InGa2Al3Sb6 in Cm by HSE06@PBE -> computed bandgap energy 1.03 eV
NiRh3Cu2Al2 in Fmm2 by r²SCAN -> computed bandgap energy 0.00 eV